At the r2SCAN level, La2RuIn in #63 shows an unscreened Drude plasma energy of 3.09 eV, a minimum principal-axis bare plasma energy ħω_p,min of 1.78 eV, a position of the lowest plasmon resonance of 11.80 eV, a solar energy absorption of an opaque layer of 45 %, a visible light transmission (VLT) through a 10 nm film of 23 % and a hyperbolic window width of 0.00 eV.
According to r2SCAN, MnCoRh2 in #123 has an unscreened Drude plasma energy of 5.55 eV, a minimum principal-axis bare plasma energy ħω_p,min of 5.35 eV, a localised surface plasmon Q factor (−ε1/ε2) for 633 nm light of 0.18, a solar energy absorption of an opaque layer of 38 %, a visible light transmission (VLT) through a 10 nm film of 19 % and a hyperbolic window width of 0.00 eV.
At the r2SCAN level, La2Au2Zn3 in C2/m shows an unscreened Drude plasma energy of 3.82 eV, a minimum principal-axis bare plasma energy ħω_p,min of 3.39 eV, a position of the lowest plasmon resonance of 11.97 eV, a localised surface plasmon Q factor (−ε1/ε2) for 633 nm light of 0.68, a solar energy absorption of an opaque layer of 35 % and a visible light transmission (VLT) through a 10 nm film of 32 %.
According to r2SCAN, BaIr4Ga6 in #187 has an unscreened Drude plasma energy of 4.12 eV, a minimum principal-axis bare plasma energy ħω_p,min of 3.12 eV, a position of the lowest plasmon resonance of 14.49 eV, a localised surface plasmon Q factor (−ε1/ε2) for 633 nm light of 0.38, a solar energy absorption of an opaque layer of 35 % and a visible light transmission (VLT) through a 10 nm film of 23 %.
According to r2SCAN, MgIrAuZn in Pmmm has an unscreened Drude plasma energy of 5.47 eV, a minimum principal-axis bare plasma energy ħω_p,min of 4.81 eV, a position of the lowest plasmon resonance of 15.09 eV, a localised surface plasmon Q factor (−ε1/ε2) for 633 nm light of 0.12, a solar energy absorption of an opaque layer of 40 % and a visible light transmission (VLT) through a 10 nm film of 26 %.
At the r2SCAN level, Mg8Rh4B in #227 shows an unscreened Drude plasma energy of 3.72 eV, a localised surface plasmon Q factor (−ε1/ε2) for 633 nm light of 0.37, a solar energy absorption of an opaque layer of 36 %, a visible light transmission (VLT) through a 10 nm film of 27 % and an average interband contribution to Im(ε) in the 800–2500 nm range of 36.
At the r2SCAN level, Ca2Pd5Zn4 in #69 shows an unscreened Drude plasma energy of 4.50 eV, a minimum principal-axis bare plasma energy ħω_p,min of 3.44 eV, a position of the lowest plasmon resonance of 7.75 eV, a localised surface plasmon Q factor (−ε1/ε2) for 633 nm light of 0.44, a solar energy absorption of an opaque layer of 37 % and a visible light transmission (VLT) through a 10 nm film of 31 %.
At the r2SCAN level, SrAg2Sn2 in #139 shows an unscreened Drude plasma energy of 5.42 eV, a minimum principal-axis bare plasma energy ħω_p,min of 4.83 eV, a position of the lowest plasmon resonance of 11.63 eV, a solar energy absorption of an opaque layer of 46 %, a visible light transmission (VLT) through a 10 nm film of 36 % and a hyperbolic window width of 0.00 eV.
According to r2SCAN, Th2RuB10 in Pbam has an unscreened Drude plasma energy of 3.23 eV, a minimum principal-axis bare plasma energy ħω_p,min of 2.79 eV, a position of the lowest plasmon resonance of 18.07 eV, a solar energy absorption of an opaque layer of 54 %, a visible light transmission (VLT) through a 10 nm film of 40 % and a hyperbolic window width of 0.00 eV.
According to r2SCAN, LiLa2Ni4Si3 in P-4m2 has an unscreened Drude plasma energy of 3.55 eV, a minimum principal-axis bare plasma energy ħω_p,min of 2.52 eV, a position of the lowest plasmon resonance of 14.65 eV, a localised surface plasmon Q factor (−ε1/ε2) for 633 nm light of 0.17, a solar energy absorption of an opaque layer of 44 % and a visible light transmission (VLT) through a 10 nm film of 34 %.
According to r2SCAN, Zr4Au3In in #123 has an unscreened Drude plasma energy of 4.82 eV, a minimum principal-axis bare plasma energy ħω_p,min of 4.21 eV, a position of the lowest plasmon resonance of 12.87 eV, a localised surface plasmon Q factor (−ε1/ε2) for 633 nm light of 0.10, a solar energy absorption of an opaque layer of 41 % and a visible light transmission (VLT) through a 10 nm film of 37 %.
According to r2SCAN, Sr2Rh3Ga in #166 has an unscreened Drude plasma energy of 3.87 eV, a minimum principal-axis bare plasma energy ħω_p,min of 3.66 eV, a position of the lowest plasmon resonance of 9.88 eV, a localised surface plasmon Q factor (−ε1/ε2) for 633 nm light of 0.12, a solar energy absorption of an opaque layer of 41 % and a visible light transmission (VLT) through a 10 nm film of 25 %.
According to r2SCAN, La3Cu3Al8 in #71 has an unscreened Drude plasma energy of 2.85 eV, a minimum principal-axis bare plasma energy ħω_p,min of 2.20 eV, a position of the lowest plasmon resonance of 13.28 eV, a localised surface plasmon Q factor (−ε1/ε2) for 633 nm light of 0.01, a solar energy absorption of an opaque layer of 40 % and a visible light transmission (VLT) through a 10 nm film of 16 %.
At the r2SCAN level, FrIrO3 in P63/mmc shows an unscreened Drude plasma energy of 2.64 eV, a minimum principal-axis bare plasma energy ħω_p,min of 0.41 eV, a position of the lowest plasmon resonance of 1.99 eV, an onset of interband transitions of 4.05 eV, an above-plasmon transparency window width of 2.06 eV and a solar energy absorption of an opaque layer of 70 %.
At the r2SCAN level, MnPt2Au in I4/mmm shows an unscreened Drude plasma energy of 4.48 eV, a minimum principal-axis bare plasma energy ħω_p,min of 3.77 eV, a solar energy absorption of an opaque layer of 36 %, a visible light transmission (VLT) through a 10 nm film of 13 %, a hyperbolic window width of 0.00 eV and an average interband contribution to Im(ε) in the 800–2500 nm range of 46.
According to r2SCAN, Ti4NbNi in P4/mmm has an unscreened Drude plasma energy of 3.78 eV, a minimum principal-axis bare plasma energy ħω_p,min of 2.73 eV, a position of the lowest plasmon resonance of 17.63 eV, a localised surface plasmon Q factor (−ε1/ε2) for 633 nm light of 0.29, a solar energy absorption of an opaque layer of 37 % and a visible light transmission (VLT) through a 10 nm film of 23 %.
According to r2SCAN, ZnGa in #12 has an unscreened Drude plasma energy of 9.04 eV, a minimum principal-axis bare plasma energy ħω_p,min of 8.25 eV, a position of the lowest plasmon resonance of 13.44 eV, a localised surface plasmon Q factor (−ε1/ε2) for 633 nm light of 0.74, a solar energy absorption of an opaque layer of 17 % and a visible light transmission (VLT) through a 10 nm film of 8 %.
At the r2SCAN level, La3N2Br in #194 shows an unscreened Drude plasma energy of 2.87 eV, a minimum principal-axis bare plasma energy ħω_p,min of 0.66 eV, a position of the lowest plasmon resonance of 11.00 eV, a localised surface plasmon Q factor (−ε1/ε2) for 633 nm light of 0.26, a solar energy absorption of an opaque layer of 58 % and a visible light transmission (VLT) through a 10 nm film of 82 %.
At the r2SCAN level, Pd8Zn in #139 shows an unscreened Drude plasma energy of 5.88 eV, a minimum principal-axis bare plasma energy ħω_p,min of 5.74 eV, a position of the lowest plasmon resonance of 7.60 eV, a localised surface plasmon Q factor (−ε1/ε2) for 633 nm light of 0.78, a solar energy absorption of an opaque layer of 27 % and a visible light transmission (VLT) through a 10 nm film of 24 %.
According to r2SCAN, CaAl12 in #139 has an unscreened Drude plasma energy of 7.63 eV, a minimum principal-axis bare plasma energy ħω_p,min of 7.48 eV, a position of the lowest plasmon resonance of 14.95 eV, a localised surface plasmon Q factor (−ε1/ε2) for 633 nm light of 1.4, a solar energy absorption of an opaque layer of 14 % and a visible light transmission (VLT) through a 10 nm film of 9 %.
At the r2SCAN level, YGaSn2 in #139 shows an unscreened Drude plasma energy of 5.52 eV, a minimum principal-axis bare plasma energy ħω_p,min of 4.69 eV, a position of the lowest plasmon resonance of 13.88 eV, a localised surface plasmon Q factor (−ε1/ε2) for 633 nm light of 0.23, a solar energy absorption of an opaque layer of 29 % and a visible light transmission (VLT) through a 10 nm film of 10 %.
At the r2SCAN level, SrGaSn in #187 shows an unscreened Drude plasma energy of 4.47 eV, a minimum principal-axis bare plasma energy ħω_p,min of 3.10 eV, a position of the lowest plasmon resonance of 11.99 eV, an onset of interband transitions of 0.54 eV, a solar energy absorption of an opaque layer of 52 % and a visible light transmission (VLT) through a 10 nm film of 25 %.
At the r2SCAN level, Ca2Pd5Au2In in #127 shows an unscreened Drude plasma energy of 3.55 eV, a minimum principal-axis bare plasma energy ħω_p,min of 2.67 eV, a position of the lowest plasmon resonance of 7.42 eV, a localised surface plasmon Q factor (−ε1/ε2) for 633 nm light of 0.13, a solar energy absorption of an opaque layer of 42 % and a visible light transmission (VLT) through a 10 nm film of 30 %.
According to r2SCAN, Ni8PdS8 in #225 has an unscreened Drude plasma energy of 3.43 eV, a position of the lowest plasmon resonance of 4.02 eV, an above-plasmon transparency window width of 0.35 eV, a solar energy absorption of an opaque layer of 40 %, a visible light transmission (VLT) through a 10 nm film of 28 % and an average interband contribution to Im(ε) in the 800–2500 nm range of 21.
According to r2SCAN, Ag5Zn in #155 has an unscreened Drude plasma energy of 8.08 eV, a minimum principal-axis bare plasma energy ħω_p,min of 8.02 eV, a localised surface plasmon Q factor (−ε1/ε2) for 633 nm light of 4.2, a solar energy absorption of an opaque layer of 12 %, a visible light transmission (VLT) through a 10 nm film of 42 % and a hyperbolic window width of 0.00 eV.
According to r2SCAN, Sc4SnCBi in #63 has an unscreened Drude plasma energy of 2.13 eV, a minimum principal-axis bare plasma energy ħω_p,min of 2.01 eV, a position of the lowest plasmon resonance of 14.96 eV, a solar energy absorption of an opaque layer of 55 %, a visible light transmission (VLT) through a 10 nm film of 29 % and a hyperbolic window width of 0.00 eV.
At the r2SCAN level, Zr2NbIn in P4/mmm shows an unscreened Drude plasma energy of 3.67 eV, a minimum principal-axis bare plasma energy ħω_p,min of 3.40 eV, a position of the lowest plasmon resonance of 16.08 eV, a localised surface plasmon Q factor (−ε1/ε2) for 633 nm light of 0.05, a solar energy absorption of an opaque layer of 40 % and a visible light transmission (VLT) through a 10 nm film of 21 %.
At the r2SCAN+rVV10 level, BaPtBi in #187 shows an unscreened Drude plasma energy of 3.97 eV, a minimum principal-axis bare plasma energy ħω_p,min of 2.32 eV, a position of the lowest plasmon resonance of 2.79 eV, an above-plasmon transparency window width of 0.00 eV, a localised surface plasmon Q factor (−ε1/ε2) for 633 nm light of 0.26 and a solar energy absorption of an opaque layer of 54 %.
According to r2SCAN, Nb15W in #65 has an unscreened Drude plasma energy of 7.39 eV, a minimum principal-axis bare plasma energy ħω_p,min of 6.75 eV, a position of the lowest plasmon resonance of 10.56 eV, a localised surface plasmon Q factor (−ε1/ε2) for 633 nm light of 0.11, a solar energy absorption of an opaque layer of 31 % and a visible light transmission (VLT) through a 10 nm film of 21 %.
At the r2SCAN level, LaYCo4B4 in #123 shows an unscreened Drude plasma energy of 3.37 eV, a minimum principal-axis bare plasma energy ħω_p,min of 3.16 eV, a position of the lowest plasmon resonance of 14.24 eV, a solar energy absorption of an opaque layer of 47 %, a visible light transmission (VLT) through a 10 nm film of 30 % and a hyperbolic window width of 0.00 eV.
According to r2SCAN, Mg2RhIr in #8 has an unscreened Drude plasma energy of 4.25 eV, a minimum principal-axis bare plasma energy ħω_p,min of 3.28 eV, a position of the lowest plasmon resonance of 12.99 eV, a solar energy absorption of an opaque layer of 42 %, a visible light transmission (VLT) through a 10 nm film of 16 % and a hyperbolic window width of 0.00 eV.
According to r2SCAN+rVV10, La6GeSb2Se3 in #12 has an unscreened Drude plasma energy of 3.36 eV, a minimum principal-axis bare plasma energy ħω_p,min of 3.27 eV, a position of the lowest plasmon resonance of 1.00 eV, an above-plasmon transparency window width of 0.00 eV, a solar energy absorption of an opaque layer of 66 % and a visible light transmission (VLT) through a 10 nm film of 49 %.